Q: What does r²SCAN give for Ag4Mg2Si2Se5S3 (space group P1, no. 1)?
A: The conduction-band effective mass is 0.20 mₑ.

Q: What does r²SCAN give for Au2K3Br (space group P4/mmm, no. 123)?
A: The directional harmonic mean hole mass ⟨1/m_h*⟩⁻¹ is 0.264 mₑ.

Task: estimate the HISS+SOC result for NiRh3La2 (space group R-3m, no. 166).
Answer: atomic volume 17.8 Å^3/atom

Q: What does WC give for AgPdYMg (space group F-43m, no. 216)?
A: The density of states N(E) averaged over approximately E_F ± 0.2 eV is 0.637 states/eV per atom and the average Fermi velocity is 6.116 10⁵ m/s.

Q: What does HSE06 give for ZnRhIrTa (space group I-4m2, no. 119) (ε_[001] = +1.5%, uniaxial) (remark: without LO-TO splitting)?
A: The highest optical phonon frequency at Γ is 209 cm^-1.

Q: What does r²SCAN give for niobium nitride (space group I4_1md, no. 109) ((001) biaxial strain, ε = +2.4%)?
A: The ε_⊥ (normal to the (001) plane) is -1.046 %.

Q: What does MACE-MPA-0 (machine-learned potential) give for CuRhTe4 (space group P2/m, no. 10) (at 2 gigapascals)?
A: The atomic volume is 24.5 Å^3/atom.

Task: estimate the r²SCAN result for YSH (space group P6_3/mmc, no. 194) ((11-20) biaxial strain, ε = +1%).
Answer: elastic strain energy 1.987 meV atom⁻¹ and average in-plane normal stress (+ tensile, − compressive) 2.054 GPa